Calculated properties

Within HSE, a substitutional Pt dopant in silicon-I (charge +1, spin 1/2, about C3v symmetry, nucleus: Si with 4 Si at 2.35 to 2.37 Å, 7.79 Å from the atom with the most spin, mean of 3 alike) is found to have a spin density integrated over the atom's Voronoi cell of 0.016 electrons, a spin-up minus spin-down s occupation in the atom's PAW sphere of 0.001 electrons, a p contribution to the site's PAW-sphere spin magnetisation of 0.006 electrons and a d-orbital spin population in the atom's PAW sphere of 0.001 electrons.